Calculated properties

| formula | symmetry | method | theoretical direct QP gap (G₀W₀+SOC) [eV] | lowest direct bandgap relative to the fundamental bandgap (one-shot GW with spin-orbit interaction) [eV] |
|---|---|---|---|---|
| monoclinic Nb6 O16 Sr1 | Cm | G0W0 from r²SCAN (with r²SCAN's spin-orbit coupling added) | 4.66 | 0.63 |
| monoclinic In2Si2O7 (indium disilicate) | P21/c | G0W0 from r²SCAN (with r²SCAN's spin-orbit coupling added) | 5.74 | 0.00 |
| tetragonal Ga2 Ge1 Se1 | I-42d | G0W0 from r²SCAN (with r²SCAN's spin-orbit coupling added) | 1.24 | 0.00 |
| orthorhombic Hf1 O4 Sr2 | Pbam | G0W0 from r²SCAN (with r²SCAN's spin-orbit coupling added) | 5.66 | 0.00 |
| monoclinic Ag2 Cd1 S1 Se3 Si1 | Cm | G0W0 from r²SCAN (with r²SCAN's spin-orbit coupling added) | 1.74 | 0.08 |
| cubic Cd3 Mg1 S4 | P-43m | G0W0 from r²SCAN (with r²SCAN's spin-orbit coupling added) | 3.05 | 0.00 |
| Mg2ZnAs2 | P3m1 | G0W0 from r²SCAN (with r²SCAN's spin-orbit coupling added) | 1.57 | 0.23 |
| K2Zn3SiAs4 | C222 | G0W0 from r²SCAN (with r²SCAN's spin-orbit coupling added) | 1.17 | 0.00 |
| monoclinic Cs1 S3 Si1 Tl1 | C2/m | G0W0 from r²SCAN (with r²SCAN's spin-orbit coupling added) | 4.43 | 0.15 |
| orthorhombic Al1 Ga2 N3 | Cmc21 | G0W0 from r²SCAN (with r²SCAN's spin-orbit coupling added) | 4.42 | 0.00 |
| cubic As3 Ga4 Sb1 | P-43m | G0W0 from r²SCAN (with r²SCAN's spin-orbit coupling added) | 0.75 | 0.00 |
| chalcopyrite BeSnAs2 | I-42d | G0W0 from r²SCAN (with r²SCAN's spin-orbit coupling added) | 1.61 | 0.21 |